Simulation summary

We ran LDA on HfAl2Ga (F222) (remark: doubtful: it includes the strain energy of another functional's geometry) and found that its energy of mixing from HfGa3 and HfAl3 in the I4/mmm structure is 1.193 meV/atom.